Simulation summary

Task: estimate the PBEsol result for neutral Vac_Li in a sheet of Li2TeI6 (63 atoms/cell).
Answer: thickness excluding van der Waals radii 3.413 angstrom, average outward relaxation of the first-neighbor shell around the defect 0.025 angstrom and maximum change in position of a host atom 0.048 angstrom

Task: estimate the r²SCAN+rVV10 result for Fe_Ru in hexagonal Pt3Ru3MoTa (#187) (1 of 9 replaced) (remark: doubtful: it includes the strain energy of another functional's geometry).
Answer: substitution energy E_sub 0.49 eV

Task: estimate the M08-SO result for Si_Te (3-fold site) in tellurantimony (Sb2Te3) (doped with 8.33% silicon) (remark: doubtful).
Answer: calculated max. energy gap near EF 0.417 eV and calculated energy separation between the highest filled and lowest empty states 0.000 eV
Experimentally, undoped Sb2Te3 (tetradymite, R-3m) has a band gap of 0.3 eV (298 K).

Task: estimate the LDA (VWN) result for the (10-10) face of trigonal AgAu (#164) (9.9-Å-thick slab) (remark: doubtful: it includes the strain energy of another functional's geometry).
Answer: surface energy per unit area 1.18 J/m^2